V substituting for Nb in NbGe2 in P3212 (1 in 9) was studied in HISS, where its mean density of states in a window of roughly ±0.4 eV centred on EF equals 0.277 states/eV per atom.
Within r2SCAN, a neutral chromium-on-magnesium antisite in rhombohedral CrMg2Mn3S8 in R-3m (calculated in a cell of 28 atoms) is found to have a mean density of states in a window of roughly ±0.4 eV centred on EF of 0.353 states/eV per atom, an electron spin polarization in an energy window around EF of 76.82 %, a total magnetic moment per cell of 33.96 μB and a maximum spin magnetic moment on a single atom of 3.812 μB.
Mercury at the zinc position (next to 12 Zn) in cubic TaZn7 in Fm-3m (1 in every 28 substituted) was studied in SG4, where its mean density of states in a window of roughly ±0.4 eV centred on EF equals 0.343 states/eV per atom.
orthorhombic AgCu8Pt3 in Pmmm was studied in r2SCAN+SOC, where its mean density of states in a window of roughly ±0.4 eV centred on EF equals 0.434 states/eV per atom.
Within PBEsol, a neutral vacant tellurium site (next to 2 Nb and 1 Re) in orthorhombic NbReS2Te2 in Imm2 (calculated in a cell of 36 atoms) is found to have a mean density of states in a window of roughly ±0.4 eV centred on EF of 0.545 states/eV per atom.
Within PBEsol, monoclinic Co7GePtSi3 in Pm is found to have a mean density of states in a window of roughly ±0.4 eV centred on EF of 0.922 states/eV per atom, an electron spin polarization in an energy window around EF of -12.53 % and a maximum spin magnetic moment on a single atom of 0.485 μB.
A neutral vacant hafnium site (site 2 of 2) in monoclinic C5Hf4Nb in C2/m (calculated in a cell of 30 atoms) was studied in r2SCAN, where its mean density of states in a window of roughly ±0.4 eV centred on EF equals 0.220 states/eV per atom.
Within HSE06, hexagonal CrN6NbW4 in P-6m2 (remark: not the ground state) is found to have a mean density of states in a window of roughly ±0.4 eV centred on EF of 0.331 states/eV per atom, an electron spin polarization in an energy window around EF of 3.35 % and a maximum spin magnetic moment on a single atom of 2.257 μB.
Within HSE06, sodium at the palladium position (site 1 of 2) in α-NbPd3 (1 in every 27 substituted) is found to have a mean density of states in a window of roughly ±0.4 eV centred on EF of 0.370 states/eV per atom.
Within HSE06, cubic CuGeRh2 in Fm-3m is found to have a mean density of states in a window of roughly ±0.4 eV centred on EF of 0.266 states/eV per atom.
Ge substituting for Al (5-fold site) in Ca2MgZn4Al3 in C222 (1 in 9) was studied in LDA, where its mean density of states in a window of roughly ±0.4 eV centred on EF equals 0.402 states/eV per atom.
Within r2SCAN+D3(BJ), cubic Ga4ScZr in F-43m is found to have a mean density of states in a window of roughly ±0.4 eV centred on EF of 0.378 states/eV per atom.
Within WC, monoclinic Al8Mo3 in C2/m is found to have a mean density of states in a window of roughly ±0.4 eV centred on EF of 0.202 states/eV per atom.
CeCr2CSi2 in P4/mmm was studied in v2-sregTM, where its mean density of states in a window of roughly ±0.4 eV centred on EF equals 1.152 states/eV per atom.
Within optB88-vdW, epsilon-NTi2 is found to have a mean density of states in a window of roughly ±0.4 eV centred on EF of 0.538 states/eV per atom.
Within PBEsol+SOC, arsenic at the cobalt position in cubic Co2Ta in Fd-3m (1 in every 16 substituted) is found to have a mean density of states in a window of roughly ±0.4 eV centred on EF of 1.294 states/eV per atom, a total magnetic moment per cell of 0.010 μB and a maximum spin magnetic moment on a single atom of 0.004 μB.